{"formula": "P63/mmc MnSb(10-10) on top of Pm-3m BaZrO3(110)", "xc": "r2SCAN+rVV10", "remark": "this method failed a lab check: work of separation", "work of separation [J/m^2]": 0.995}
{"formula": "Im-3m Mo(110) on top of P63mc AlN(10-10), coincidence cell 2", "xc": "r2SCAN+rVV10", "remark": "this method failed a lab check: work of separation", "work of separation [J/m^2]": 2.95}
{"formula": "Si0.84375Ge0.15625/Si0.71875Ge0.21875Sn0.0625 on Si0.75Ge0.25(001)", "xc": "HSE06 with spin–orbit coupling", "E_c(Si0.71875Ge0.21875Sn0.0625) - E_c(Si0.84375Ge0.15625) [eV]": 0.0892, "E_v(Si0.84375Ge0.15625) - E_v(Si0.71875Ge0.21875Sn0.0625) [eV]": -0.256, "calculated E_g(Si0.84375Ge0.15625) [eV]": 1.01, "calculated E_g(Si0.71875Ge0.21875Sn0.0625) [eV]": 0.842}
{"formula": "SiGe(100) covered by Sn", "xc": "r2SCAN", "interface energy E_int [J/m^2]": 0.449}
{"formula": "F-43m ZnSe(110) on Pnma CaSnO3(100), fit 2", "xc": "r2SCAN+rVV10", "work of separation [J/m^2]": 1.20, "d_min (film–substrate) [Å]": 2.00, "interface dipole [eV]": 0.831}
{"formula": "Be2TeSe", "sg": "I-42d", "xc": "r2SCAN+rVV10", "adhesion energy per unit area on Ag(001) calculated with r2SCAN+rVV10 [J/m^2]": 0.64, "interface energy with Ag(001) (r2SCAN+rVV10) [J/m^2]": 1.26, "ratio of work of adhesion to work of cohesion for the interface with Ag(001) (DFT, r2SCAN+rVV10)": 0.25}
{"formula": "TiTaVB6", "sg": "P-6m2, No. 187", "xc": "r2SCAN", "magnetic moment [μ_B/atom]": 0.00}
{"formula": "P63/mmc Os(0001) on top of P42/nmc ZrO2(101)", "xc": "r2SCAN+rVV10", "d_min (film–substrate) [Å]": 2.09, "interface dipole [eV]": 0.809}
{"formula": "Zr5Si3O", "sg": "P63/mcm, No. 193", "case": "partner: Mg(0001)", "xc": "r2SCAN+rVV10", "adhesion energy per unit area on Mg(0001) calculated with r2SCAN+rVV10 [J/m^2]": 2.32, "ratio of work of adhesion to work of cohesion for the interface with Mg(0001) (DFT, r2SCAN+rVV10)": 1.64}
{"formula": "Fd-3m TiW(100) [bcc (100)] on F-43m GaN(100), fit 2", "xc": "r2SCAN+rVV10 with HSE06 band edges", "remark": "this method failed a lab check: a barrier's change between two metals on one substrate", "electron injection barrier [eV]": 0.697, "hole injection barrier [eV]": 2.31}
{"formula": "Imma MgB7(001) covered by Fd-3m ZnGa2O4(111), coincidence cell 2", "xc": "r2SCAN+rVV10 with HSE06 band edges", "E_v(ZnGa2O4) - E_v(MgB7) [eV]": -3.84, "E_c(ZnGa2O4) - E_c(MgB7) [eV]": -1.57}
{"formula": "P63mc CdS(11-20) on Ama2 Sr2SnS4(100), fit 2", "xc": "r2SCAN+rVV10 with HSE06 band edges", "E_v(CdS) - E_v(Sr2SnS4) [eV]": 0.412, "E_c(CdS) - E_c(Sr2SnS4) [eV]": -0.983}
{"formula": "F-43m GaN(110) covered by Fm-3m CaF2(110)", "xc": "r2SCAN+rVV10 with HSE06 band edges", "E_v(CaF2) - E_v(GaN) [eV]": -3.74, "E_c(CaF2) - E_c(GaN) [eV]": 2.75}
{"formula": "WSSe/HfS2 vdW heterojunction", "xc": "r2SCAN+rVV10 with HSE06 band edges", "remark": "this method failed a lab check: barrier for holes", "E_v(HfS2) - E_v(WSSe) [eV]": -1.62}
{"formula": "Mo(110) on TiC(110) (rock salt structure)", "xc": "r2SCAN+rVV10", "interface spacing [Å]": 1.49}
{"formula": "Pnnm NiSb2(110) on top of P42/mnm ZnSb2O6(101), coincidence cell 2", "xc": "r2SCAN+rVV10", "remark": "this method failed a lab check: work of separation", "work of separation [J/m^2]": 1.13}
{"formula": "P-62m Pd2Si(11-21) on top of R-3m LiCoO2(0001)", "xc": "r2SCAN+rVV10 with HSE06 band edges", "remark": "this method failed a lab check: a barrier's change between two metals on one substrate", "electron injection barrier [eV]": 2.49, "hole injection barrier [eV]": 1.76}
{"formula": "P63mc CdS(10-10) on P3121 Te(10-10)", "xc": "r2SCAN+rVV10", "work of separation [J/m^2]": 0.275, "d_min (film–substrate) [Å]": 2.89, "interface dipole [eV]": 0.735}
{"formula": "Ni(001)/spinel-structured MgGa2O4(001)", "xc": "r2SCAN+rVV10 with HSE06 band edges", "electron injection barrier [eV]": 1.55}
{"formula": "orthorhombic beryllium silicon nitride", "sg": "Pna21, No. 33", "case": "partner: Ag(111)", "xc": "r2SCAN", "work of adhesion at the interface with Ag(111) calculated with the r2SCAN functional [J/m^2]": 0.66, "adhesion-to-cohesion ratio for contact with silver (111) at the r²SCAN level": 0.36, "interface energy γ_int with the (111) face of silver from r²SCAN [J/m^2]": 2.82}
{"formula": "P42/mnm RuO2(100) on top of F-43m GaSb(110)", "xc": "r2SCAN+rVV10", "d_min (film–substrate) [Å]": 1.90, "interface dipole [eV]": 1.05}
{"formula": "Pnma SrZnO2(100) covered by Fm-3m CaF2(111), coincidence cell 2", "xc": "r2SCAN+rVV10 with HSE06 band edges", "E_v(CaF2) - E_v(SrZnO2) [eV]": -4.68, "E_c(CaF2) - E_c(SrZnO2) [eV]": 0.957}
{"formula": "P-421c Pd4Se(100) on top of Pm-3m ScF3(110)", "xc": "r2SCAN+rVV10", "remark": "this method failed a lab check: work of separation", "work of separation [J/m^2]": 0.424}
{"formula": "Ibam SiSe2(110) covered by Fm-3m CaS(100)", "xc": "r2SCAN+rVV10 with HSE06 band edges", "E_v(CaS) - E_v(SiSe2) [eV]": 0.744, "E_c(CaS) - E_c(SiSe2) [eV]": 1.48}